First-principles data

At the DFT-HSE06 level, Ca2AgPdZn (space group C2/c) shows a calculated energy band gap of 0.00 eV. According to DFT-HSE06, intermetallic Zr4ZnIn (space group C2/m) has a calculated energy band gap of 0.00 eV. According to HSEsol, the (100) surface of BaMg2Si2 (space group I4/mmm) (9.2 Å film) has a calculated energy band gap of 0.00 eV. According to DFT-HSE06, ordered Mg0.5Zn0.5Se (space group I-42d) has a calculated energy band gap of 2.99 eV. According to rev-vdW-DF2, a thin film exposing the (110) face of barium palladium germanide Ba3Pd2Ge4 (≈8-Å-thick layer with the outermost Pd substituted by Zn, indices in the ordered crystal's lattice basis) has a calculated energy band gap of 0.00 eV. According to vdW-DF3-opt1, a sheet of Al2Te5 (space group C2/m) (3 layers) has a calculated energy band gap of 0.99 eV. According to DFT-PBEsol, the (001) surface of Pb2SO4F2 (space group C2/c) (8.2-Å-thick slab) has a calculated energy band gap of 3.90 eV. At the DFT-r2SCAN level, the (001) surface of zinc zirconium germanide Zn2ZrGe2 (space group Cmcm) (3.8-Å-thick slab) shows a calculated energy band gap of 0.00 eV. At the DFT-HSE06 level, the zirconium titanium carbide ZrTi5C6 (space group C2/m) shows a calculated energy band gap of 0.00 eV. According to HISS, K2Li2ThS4 (space group C2/m) has a calculated energy band gap of 3.88 eV. According to DFT-HSE06, Al2Cs2P2S (space group C2/m) has a calculated energy band gap of 2.60 eV. According to DFT (LDA), the (10-11) surface of intermetallic PtAg2 (space group P-3m1) (4.6-Å-thick slab) has a calculated energy band gap of 0.00 eV.